Computed values

We ran DFT (r2SCAN) on RhPdPt2 (R-3m, rhombohedral) and found that its mean spins with what they induce (Rh) is 1.1 μB, its mean spins with what they induce (Pd) is 0.33 μB and its mean spins with what they induce (Pt) is 0.40 μB.

We ran r2SCAN+rVV10 shifted to the HSE06 gap on tin sesquiselenide (Pnma, orthorhombic) and found that its refractive index at 589 nm (along a) is 3.92, its refractive index at 589 nm (along b) is 3.77 and its refractive index at 589 nm (along c) is 3.89.